Calculated properties

## tetragonal IrPdZnSn in I-4m2, #119, neutral missing Sn atom (v_Sn), supercell size: 32 atoms
r2SCAN results
avg. 1NN radial relaxation around the defect (+ outward, − inward): -0.074 Å
maximum host-atom displacement Δr_max: 0.218 Å

## cubic V2WFe in Fm-3m, #225, neutral W antisite on the Fe site (W_Fe), supercell size: 32 atoms
r2SCAN results
avg. 1NN radial relaxation around the defect (+ outward, − inward): 0.032 Å
maximum host-atom displacement Δr_max: 0.032 Å

## orthorhombic ordered In0.125Ga0.875P in Amm2, #38, neutral missing Ga atom (v_Ga) (site 2 of 4), supercell size: 32 atoms
PBEsol results
avg. 1NN radial relaxation around the defect (+ outward, − inward): -0.092 Å
maximum host-atom displacement Δr_max: 0.236 Å

## tetragonal BaAgO2 in P4/mmm, #123, neutral missing Ag atom (v_Ag), supercell size: 32 atoms
r2SCAN results
avg. 1NN radial relaxation around the defect (+ outward, − inward): 0.153 Å
maximum host-atom displacement Δr_max: 0.153 Å

## monoclinic MgAgF4 in P2_1/c, #14, neutral Mg antisite on the Ag site (Mg_Ag), supercell size: 24 atoms
PBEsol results
avg. 1NN radial relaxation around the defect (+ outward, − inward): -0.078 Å
maximum host-atom displacement Δr_max: 0.342 Å

## cubic TaMo15 in Pm-3m, #221, neutral missing Mo atom (v_Mo) (site 3 of 4), supercell size: 32 atoms
r2SCAN results
avg. 1NN radial relaxation around the defect (+ outward, − inward): -0.008 Å
maximum host-atom displacement Δr_max: 0.032 Å

## trigonal W5MoN6 in P3m1, #156, neutral missing N atom (v_N) (site 2 of 6), supercell size: 48 atoms
r2SCAN results
avg. 1NN radial relaxation around the defect (+ outward, − inward): -0.109 Å
maximum host-atom displacement Δr_max: 0.128 Å

## rhombohedral Pb2AlTaO6 in R-3, #148, neutral missing O atom (v_O), supercell size: 40 atoms
PBEsol results
avg. 1NN radial relaxation around the defect (+ outward, − inward): 0.104 Å
maximum host-atom displacement Δr_max: 0.256 Å

## orthorhombic ordered In0.75Ga0.25P in Pmm2, #25, neutral missing Ga atom (v_Ga), supercell size: 32 atoms
r2SCAN results
avg. 1NN radial relaxation around the defect (+ outward, − inward): -0.021 Å
maximum host-atom displacement Δr_max: 0.095 Å

## trigonal Zr3CoPtNiAl3 in P3, #143, neutral Al antisite on the Zr site (Al_Zr), supercell size: 27 atoms
r2SCAN results
avg. 1NN radial relaxation around the defect (+ outward, − inward): -0.067 Å
maximum host-atom displacement Δr_max: 0.203 Å

## HfZrSbAs in P-3m1, neutral Hf-on-Sb antisite, 32-atom cell
r2SCAN results
avg. 1NN radial relaxation around the defect (+ outward, − inward): 0.047 Å
maximum host-atom displacement Δr_max: 0.050 Å

## trigonal BeCdHgS3 in P3m1, #156, neutral missing S atom (v_S) (next to 3 Cd and 1 Hg), supercell size: 24 atoms
r2SCAN results
avg. 1NN radial relaxation around the defect (+ outward, − inward): -0.322 Å
maximum host-atom displacement Δr_max: 1.446 Å

## cubic NaLuRuH6 in F-43m, #216, neutral missing Lu atom (v_Lu), supercell size: 36 atoms
r2SCAN results
avg. 1NN radial relaxation around the defect (+ outward, − inward): 0.232 Å
maximum host-atom displacement Δr_max: 0.235 Å

## orthorhombic Rb2Co2NiS4 in Fmmm, #69, neutral missing Ni atom (v_Ni), supercell size: 36 atoms
r2SCAN results
avg. 1NN radial relaxation around the defect (+ outward, − inward): 0.159 Å
maximum host-atom displacement Δr_max: 0.189 Å

## tetragonal Zr2VSi2 in P4/mbm, #127, neutral missing Zr atom (Va_Zr), supercell size: 30 atoms
r2SCAN results
avg. 1NN radial relaxation around the defect (+ outward, − inward): -0.074 Å
maximum host-atom displacement Δr_max: 0.145 Å

## monoclinic CdHgSSe in Cm, #8, neutral missing Se atom (v_Se) (next to 1 Cd and 3 Hg), supercell size: 32 atoms
PBEsol results
avg. 1NN radial relaxation around the defect (+ outward, − inward): -0.323 Å
maximum host-atom displacement Δr_max: 1.015 Å